Simulation summary

At the MACE-MPA-0 (machine-learned potential) level, HfNb3O8 in R-3m shows an elastic constant C44 of 122.2 GPa, a Poisson's ratio (Hill average) of 0.377, a longitudinal speed of sound in a polycrystal of 7.108 km/s, a transverse speed of sound in a polycrystal of 3.160 km/s and an elastic Debye temperature of 480.8 K.
At the MACE-MPA-0 (machine-learned potential) level, ScRh4Ga3 in R-3m, rhombohedral shows an elastic constant C44 of 59.15 GPa, a Poisson's ratio (Hill average) of 0.338, a longitudinal speed of sound in a polycrystal of 5.316 km/s, a transverse speed of sound in a polycrystal of 2.633 km/s and an elastic Debye temperature of 360.3 K.
At the EAM (force field) level, NiAg4 in I4/mmm shows an elastic constant C44 of 50.68 GPa, a Poisson's ratio (Hill average) of 0.357, a longitudinal speed of sound in a polycrystal of 3.924 km/s, a transverse speed of sound in a polycrystal of 1.852 km/s and an elastic Debye temperature of 245.6 K.
At the MACE-MPA-0 (machine-learned potential) level, ZrAlFe2Ir2Ga2 in P-4m2 shows an elastic constant C44 of 86.46 GPa, a Poisson's ratio (Hill average) of 0.330, a longitudinal speed of sound in a polycrystal of 4.945 km/s, a transverse speed of sound in a polycrystal of 2.492 km/s and an elastic Debye temperature of 342.3 K.
According to PBEsol, CaPt2AlSi in P4/nmm has an elastic constant C44 of 55.71 GPa, a Poisson's ratio (Hill average) of 0.429 and a longitudinal speed of sound in a polycrystal of 4.082 km/s.
At the MACE-MPA-0 (machine-learned potential) level, ZrAu5Ag2 in I4/mmm, tetragonal shows an elastic constant C44 of 44.22 GPa, a Poisson's ratio (Hill average) of 0.398, a longitudinal speed of sound in a polycrystal of 3.111 km/s, a transverse speed of sound in a polycrystal of 1.284 km/s and an elastic Debye temperature of 163.5 K.
According to MACE-MPA-0 (machine-learned potential), TaNbS5 in P4/nmm, tetragonal (remark: doubtful: it relaxed to a cell whose proportions differ from the given one's by over 8%) has an elastic constant C44 of 12.24 GPa, a Poisson's ratio (Hill average) of 0.323, a longitudinal speed of sound in a polycrystal of 3.824 km/s, a transverse speed of sound in a polycrystal of 1.957 km/s and an elastic Debye temperature of 216.5 K.
At the PET-OMat-S (machine-learned potential) level, Ni2AuIn in P4/mmm, tetragonal shows an elastic constant C44 of 79.51 GPa, a Poisson's ratio (Hill average) of 0.329, a longitudinal speed of sound in a polycrystal of 4.232 km/s, a transverse speed of sound in a polycrystal of 2.135 km/s and an elastic Debye temperature of 290.4 K.
At the SevenNet-l3i5+D3(BJ) (machine-learned potential) level, Cd5Hg2Se2Te5 in R3m, rhombohedral shows an elastic constant C44 of 9.69 GPa, a Poisson's ratio (Hill average) of 0.374, a longitudinal speed of sound in a polycrystal of 2.954 km/s, a transverse speed of sound in a polycrystal of 1.325 km/s and an elastic Debye temperature of 138.6 K.
According to PET-MAD-S 1.6 (machine-learned potential), Ca4RhAg3 in R-3m, rhombohedral has an elastic constant C44 of 20.09 GPa, a Poisson's ratio (Hill average) of 0.312, a longitudinal speed of sound in a polycrystal of 3.851 km/s, a transverse speed of sound in a polycrystal of 2.011 km/s and an elastic Debye temperature of 234.2 K.
According to BEEF-vdW, CsCl-type TiRu has an elastic constant C44 of 87.62 GPa, a Poisson's ratio (Hill average) of 0.280, a longitudinal speed of sound in a polycrystal of 6.495 km/s, a transverse speed of sound in a polycrystal of 3.588 km/s and an elastic Debye temperature of 486.0 K.
According to PET-OMat-S (machine-learned potential), Cs2TiClBr5 in I4mm has an elastic constant C44 of 4.96 GPa, a Poisson's ratio (Hill average) of 0.268, a longitudinal speed of sound in a polycrystal of 1.885 km/s, a transverse speed of sound in a polycrystal of 1.061 km/s and an elastic Debye temperature of 105.4 K.
According to r2SCAN, cobalt metaphosphate in P-31m, trigonal (lattice fixed to that of CoAs2O6) has an elastic constant C44 of 43.12 GPa, a largest spin moment on one atom of 2.756 μB, a Poisson's ratio (Hill average) of 0.214, a longitudinal speed of sound in a polycrystal of 7.010 km/s, a transverse speed of sound in a polycrystal of 4.230 km/s and an elastic Debye temperature of 648.9 K.
According to EAM (force field), Fe6PtNi2 in P-3m1 has an elastic constant C44 of 37.53 GPa, a Poisson's ratio (Hill average) of 0.374, a longitudinal speed of sound in a polycrystal of 4.363 km/s, a transverse speed of sound in a polycrystal of 1.955 km/s and an elastic Debye temperature of 288.7 K.
According to PET-MAD-S 1.6 (machine-learned potential), Cd5ZnS2Te4 in P3m1, trigonal has an elastic constant C44 of 11.59 GPa, a Poisson's ratio (Hill average) of 0.350, a longitudinal speed of sound in a polycrystal of 3.427 km/s, a transverse speed of sound in a polycrystal of 1.646 km/s and an elastic Debye temperature of 176.2 K.
At the SevenNet-l3i5 (machine-learned potential) level, InGaAs2 in P-4m2 (on the lattice of InGaSb2) shows an elastic constant C44 of 21.64 GPa, a Poisson's ratio (Hill average) of 0.088, a longitudinal speed of sound in a polycrystal of 3.299 km/s, a transverse speed of sound in a polycrystal of 2.217 km/s and an elastic Debye temperature of 224.5 K.
At the PET-OMat-S (machine-learned potential) level, RuAgCo2Al4 in I4/mmm shows an elastic constant C44 of 104.0 GPa, a Poisson's ratio (Hill average) of 0.283, a longitudinal speed of sound in a polycrystal of 6.237 km/s, a transverse speed of sound in a polycrystal of 3.433 km/s and an elastic Debye temperature of 482.4 K.
According to HISS, FeCo2Zn in Fm-3m, cubic has an elastic constant C44 of 109.1 GPa, a largest spin moment on one atom of 3.381 μB and a Poisson's ratio (Hill average) of 0.242.
According to PET-OMAD-S (machine-learned potential), RbSbSeTe in R3m, rhombohedral has an elastic constant C44 of 19.48 GPa, a Poisson's ratio (Hill average) of 0.278, a longitudinal speed of sound in a polycrystal of 3.077 km/s, a transverse speed of sound in a polycrystal of 1.708 km/s and an elastic Debye temperature of 176.1 K.
At the PET-OMat-S (machine-learned potential) level, IrCoNi2Al4 in I4mm, tetragonal shows an elastic constant C44 of 121.8 GPa, a Poisson's ratio (Hill average) of 0.328, a longitudinal speed of sound in a polycrystal of 5.778 km/s, a transverse speed of sound in a polycrystal of 2.922 km/s and an elastic Debye temperature of 420.5 K.
According to r2SCAN, MgHfPd2 in Fm-3m has an elastic constant C44 of 56.33 GPa, a Poisson's ratio (Hill average) of 0.358, a longitudinal speed of sound in a polycrystal of 4.410 km/s, a transverse speed of sound in a polycrystal of 2.073 km/s and an elastic Debye temperature of 270.2 K.
According to Stillinger-Weber (force field), HgZn6Se7 in R3m, rhombohedral has an elastic constant C44 of 22.40 GPa, a Poisson's ratio (Hill average) of 0.317, a longitudinal speed of sound in a polycrystal of 4.077 km/s, a transverse speed of sound in a polycrystal of 2.112 km/s and an elastic Debye temperature of 245.8 K.
At the PBEsol level, Cd5ZnS5Te in P3m1, trigonal shows an elastic constant C44 of 13.76 GPa, a Poisson's ratio (Hill average) of 0.372, a longitudinal speed of sound in a polycrystal of 3.980 km/s, a transverse speed of sound in a polycrystal of 1.799 km/s and an elastic Debye temperature of 205.8 K.
According to SevenNet-l3i5 (machine-learned potential), Mg2ScVO6 in R3, rhombohedral has an elastic constant C44 of 54.85 GPa, a Poisson's ratio (Hill average) of 0.301, a longitudinal speed of sound in a polycrystal of 7.653 km/s, a transverse speed of sound in a polycrystal of 4.080 km/s and an elastic Debye temperature of 613.7 K.